Simulation summary

HISS gives a (1 0 0)-oriented PtNi3Al4 surface (I4/mmm, No. 139) (8.2 Å film) (remark: doubtful: it includes the strain energy of another functional's geometry) a surface energy of 1.66 J/m².

r2SCAN gives a (1 0 0)-oriented Fe2RhAu surface (I4/mmm, No. 139) (5.7 Å film) a surface energy of 2.05 J/m².

r2SCAN+rVV10 gives a (0 0 1)-oriented lacunar spinel V4GaS8 surface (F-43m, No. 216) (14.3 Å film) (remark: doubtful: it includes the strain energy of another functional's geometry) a surface energy of 0.53 J/m².

PBEsol gives a (0 1 0)-oriented Zr8N2O surface (C2/m, No. 12) (3.8 Å film) a surface energy of 2.20 J/m².